DFT results

Σ9 (221)[1-10] symmetric tilt grain boundary in bcc Ta
functional: r2SCAN
minimum Ta-Ta distance: 2.57 Å